compound & case & method & remark & A$_{iso}$(²⁹Si) [MHz] & anisotropic part b of the silicon-29 hyperfine interaction (where A∥ = a + 2b) [MHz] \\
\hline
c-Si & substitutional Fe impurity, charge +1, spin 3/2, about Cs symmetry, nucleus: Si with 4 Si at 2.36 to 2.37 Å, 5.98 Å from the atom with the most spin, mean of 2 alike & DD-PBE0 on HSE06 geometries & not fully relaxed; may be spin-contaminated; not a gapped ground state in this method; sensitive to the k-mesh; the isotropic part lacks core polarization & 1.30 & 0.65 \\